At the HSE06 hybrid DFT level, PdNiPtSi$_2$ [Pmc2$_1$, no. 26] (+1.2% biaxial strain in the (100) plane) shows a computed band gap of 0.00 eV. According to DFT-LDA, LiZrPtGa [F$\bar{4}$3m, no. 216] has a volume of 15.0 Å³/atom.